DFT results

When amorphous Rh35Si65 (a-Rh35Si65) (prepared by the melt-quenching technique) is calculated with PBEsol (remark: a learned potential made the glass), the typical spacing between each rhodium atom and the closest other rhodium atom is 2.82 angstrom, the typical distance from Rh to its nearest Si neighbor is 2.36 angstrom and the typical spacing between each silicon atom and the closest other silicon atom is 2.44 angstrom. We ran PBEsol on Rh lattice sites left vacant at random in rhodium silicide in Pnma (Rh-site fraction 24%, overall site fraction 12.0/100) and found that its typical Rh–Rh NN distance is 2.84 angstrom, its typical nearest-neighbor distance from Rh to Si is 2.37 angstrom and its typical Si–Si NN distance is 2.62 angstrom. When Rh lattice sites left vacant at random in rhodium aluminide in Pm-3m (Rh-site fraction 12%, overall site fraction 6.1/100) is calculated with PBEsol, the typical Rh–Rh NN distance is 2.93 angstrom, the typical nearest-neighbor distance from Rh to Al is 2.54 angstrom and the typical Al–Al NN distance is 2.87 angstrom.